First-principles data

According to LAK on r2SCAN geometries, an O atom (bonded to 2 Ga and 1 Zn at 1.81 to 1.98 Å) in underdense amorphous InGaZnO4 of density 4.75 g/cm³ (defect-free, melt-quenched sample 3) (remark: such values missed their lab check; a learned potential made the glass) has a ¹⁷O quadrupolar coupling constant C_Q of 5.14 MHz.